Simulation summary

Formula & Symmetry & Case & Theory & Remark & Result \\
\hline
BeHg2Zn2Se5 & I-4m2 & +2.4% uniaxial strain along [100] & PET-OMAD-S+D3(BJ) (machine-learned potential) & without LO-TO splitting & highest Γ-point phonon frequency 476 cm^-1 \\
Au$_2$Br$_3$Cl & Pm, monoclinic & at 8 GPa & r2SCAN+D3(BJ) & - & volumetric mass density 8.686 g cm⁻³; avg. NN distance r$_{NN}$ 2.505 Å; shortest bond length from Br to its first coordination sphere 2.527 Å; distance from bromine to the furthest atom in its first coordination sphere 2.544 Å; ΔV/V -23.90 % \\
NiB4 & R-3m & -1% biaxial strain in the (0001) plane & HSE & without LO-TO splitting & highest Γ-point phonon frequency 988 cm^-1 \\
Rb2MgCdF6 & Fm-3m & +1.5% biaxial strain in the (001) plane & vdW-DF-C09 & - & volume 15.5 Å³ per atom \\